Calculated properties

[r2SCAN with HSE06 band edges] PtSnSe [Pca2_1, orthorhombic], O on the Se site (O_Se), in the growth environment that most promotes this defect: formation energy with Fermi level at valence band top (charge 0) = 2.03 eV
[DFT-r2SCAN] CuInSiS4 [I-4, tetragonal], (1 0 0) surface, terminated by a half-occupied layer of S over S: filled surface states above valence top = 0.40 eV, tensile surface stress averaged over directions = -0.2 N/m
[r2SCAN with HSE06 band edges] Zr3SiO8 [I-42m], F on O's site, site 8i at 0.19 0.19 0.16 (remark: further charges may be stable): unpaired electrons (charge +1) = 0.00, unpaired electrons (charge 0) = 1
[DFT-r2SCAN] Pd5InAs [P4/mmm, tetragonal], (1 0 0) surface, terminated by Pd2In over Pd3As: work function = 4.26 eV